Task: estimate the PBE+D3 result for a neutral Se vacancy in a sheet of GaSe (under +2% of biaxial strain in its plane, 36-atom cell).
Answer: ionization potential (IP) 5.46 eV

Task: estimate the PBEsol result for CdSe$_{4}$Y$_{2}$ (space group I4$_{1}$/amd, #141).
Answer: a-axis length 8.221 angstrom and c 11.61 angstrom